amorphous Si3N4 with 4.3 NH2 and 4.3 NH per nm², band of the antisymmetric N-H stretch of weakly hydrogen-bonded NH2 bonded to Si (mixed with the symmetric N-H stretch of hydrogen-bonded NH2 bonded to Si; one mode per cell) at the reacting site before the step N-H* + HfCl4 → N-HfCl3* + HCl, 1.2 nm² cell | r²SCAN+rVV10 (remark: such values missed their lab check in r2SCAN+rVV10; one small patch, and a learned potential made the glass; rough for a hydrogen-bonded group) | anharmonicity-corrected wavenumber (Morse model) 3354 cm⁻¹